Computed values

r2SCAN predicts that 4M-YSeF has a shortest Y–F bond length of 2.27 Å and a shortest Y–Se bond length of 2.81 Å.
r2SCAN gives PdAsS (#198) a shortest As–S bond length of 2.26 Å and a shortest Pd–As bond length of 2.51 Å.